Computed values

1. reduced-density amorphous InGaZnO4 (ρ = 5.53 g cm⁻³), In atom (neighbours O at 2.10, 2.11, 2.12, 2.14 and 2.35 Å; nearest metal Zn at 2.99 Å; 4.77 Å from the defect) at an O vacancy (charge +1; the missing O was bonded to 2 In and 1 Ga; nearest metals Ga at 1.8 Å, In at 2.4 Å, In at 3.0 Å, Zn at 3.1 Å and In at 3.4 Å): r2SCAN meta-GGA (remark: not checked against measurements; a learned potential made the glass; it may ionize in a larger cell; this method's Ga and In couplings were 30 to 70% too small in two measured radicals; the isotropic part lacks core polarization; this form is never the stable one in HSE06) ¹¹⁵In Fermi contact hyperfine coupling 140 MHz, ¹¹⁵In A-tensor principal value (smallest by absolute value) 137 MHz, ¹¹⁵In A-tensor principal value (middle by absolute value) 138 MHz, largest-magnitude principal value of the ¹¹⁵In hyperfine tensor 143 MHz